DFT results

r²SCAN+rVV10 run on MgHgSe2 (Pmn21, #31) finished: electron effective mass = 0.13 m_e
r²SCAN+U run on CrPaF6 (I4/mmm, #139) finished: mean Bader basin volume (Cr) = 10.2 Å³, mean Bader basin volume (Pa) = 18.5 Å³, mean Bader basin volume (F) = 17.3 Å³
r²SCAN+rVV10 run on Y3Sb2As (I4/mmm, #139) finished: colour CIELAB (L*) = 68, colour CIELAB (a*) = 0.00, colour CIELAB (b*) = 1, colour CIELAB (C*) = 1
DFT-r2SCAN run on ScFe2NiC (P4/mmm) finished: log moment slope with log volume = 1.35, hydrostatic bulk modulus = 155 GPa